{"formula": "amorphous SiO2 with 4.1 OH/nm²", "case": "tricarbonyl(cycloheptatriene)molybdenum adsorbed on a full inhibitor layer of butylphosphonic acid (bound by BuPO3H2 + OH* → PC4H10O3* + H2O; 3.4 per nm²), less one molecule per cell,, supercell area of 1.45 nm²", "xc": "transition-state theory on r2SCAN+rVV10", "remark": "not checked against measurements; one patch of a glass that a learned potential made; the slab has a lower form; with estimated vibrations", "Arrhenius E_des for intact molecular desorption at 250 °C [eV]": 0.53, "log₁₀ of the Arrhenius prefactor for desorption of the intact molecule, in s⁻¹, at 250 °C": 17.9, "log10 of the rate constant for non-dissociative desorption in s⁻¹ at 150 °C": 11.6, "log10 of the rate constant for non-dissociative desorption in s⁻¹ at 250 °C": 12.9}
{"formula": "amorphous Si3N4 with 4.3 NH2 and 4.3 NH per nm²", "case": "Hf(NO3)4 adsorbed, 1.16 nm² cell", "xc": "transition-state theory on ωB97M-V//r2SCAN+rVV10", "remark": "not checked against measurements; one patch of a glass that a learned potential made; the slab has a lower form", "Arrhenius E_des for intact molecular desorption at 250 °C [eV]": 1.85, "log10 of the rate constant for non-dissociative desorption in s⁻¹ at 150 °C": -2.4, "log10 of the rate constant for non-dissociative desorption in s⁻¹ at 250 °C": 1.9, "log10 of the rate constant for non-dissociative desorption in s⁻¹ at 350 °C": 4.7, "log10 of the rate constant for non-dissociative desorption in s⁻¹ at 450 °C": 6.7}
{"formula": "bare W(110)", "case": "dicarbonyl(methylcyclopentadienyl)(nitrosyl)molybdenum adsorbed on a full inhibitor layer of aniline (bound by aniline → C6H6N* + ½ H2; 2.0 per nm²), less one molecule per cell,, 1.48 nm² cell", "xc": "transition-state theory on optB88-vdW//r2SCAN+rVV10", "remark": "not checked against measurements; the adsorbed molecule has taken so much charge that it has all but reacted; with estimated vibrations", "Arrhenius E_des for intact molecular desorption at 250 °C [eV]": 5.46, "log10 of the rate constant for non-dissociative desorption in s⁻¹ at 150 °C": -42.9, "log10 of the rate constant for non-dissociative desorption in s⁻¹ at 250 °C": -30.5, "log10 of the rate constant for non-dissociative desorption in s⁻¹ at 350 °C": -22.1}
{"formula": "clean Ru(0001)", "case": "bis(ethylcyclopentadienyl)ruthenium adsorbed on a full inhibitor layer of hexamethyldisilazane (bound by SiMe3(NHSiMe3) → Si2C6H18N* + ½ H2; 1.9 per nm²), supercell area of 1.57 nm²", "xc": "transition-state theory on optB88-vdW//r2SCAN+rVV10", "remark": "not checked against measurements; with estimated vibrations", "Arrhenius E_des for intact molecular desorption at 250 °C [eV]": 0.80, "log10 of the rate constant for non-dissociative desorption in s⁻¹ at 150 °C": 8.7, "log10 of the rate constant for non-dissociative desorption in s⁻¹ at 250 °C": 10.5, "log10 of the rate constant for non-dissociative desorption in s⁻¹ at 350 °C": 11.7}
{"formula": "amorphous HfO2 with 6.7 OH/nm²", "case": "H2O adsorbed on a full inhibitor layer of ethanol (bound by EtOH + OH* → C2H5O* + H2O; 5.9 per nm²), supercell area of 1.19 nm²", "xc": "transition-state theory on optB88-vdW//r2SCAN+rVV10", "remark": "r2SCAN+rVV10 missed its lab check on layers' densities and losses; one patch of a glass that a learned potential made; the reference surface relaxed to a lower form", "Arrhenius E_des for intact molecular desorption at 250 °C [eV]": 0.96, "log10 of the rate constant for non-dissociative desorption in s⁻¹ at 150 °C": 5.1, "log10 of the rate constant for non-dissociative desorption in s⁻¹ at 250 °C": 7.3, "log10 of the rate constant for non-dissociative desorption in s⁻¹ at 350 °C": 8.8, "log10 of the rate constant for non-dissociative desorption in s⁻¹ at 450 °C": 9.8}
{"formula": "amorphous Al2O3 with 7.2 OH/nm²", "case": "Mo(CO)6 adsorbed on a full inhibitor layer of 1,2,4-triazole (bound by triazole + OH* → C2H2N3* + H2O; 2.7 per nm²), supercell area of 1.11 nm²", "xc": "transition-state theory on HSE06-D3(BJ)//r2SCAN+rVV10", "remark": "not checked against measurements; one patch of a glass that a learned potential made; the slab has a lower form; with estimated vibrations", "Arrhenius E_des for intact molecular desorption at 250 °C [eV]": 0.74, "log10 of the rate constant for non-dissociative desorption in s⁻¹ at 150 °C": 7.6, "log10 of the rate constant for non-dissociative desorption in s⁻¹ at 250 °C": 9.3, "log10 of the rate constant for non-dissociative desorption in s⁻¹ at 350 °C": 10.4}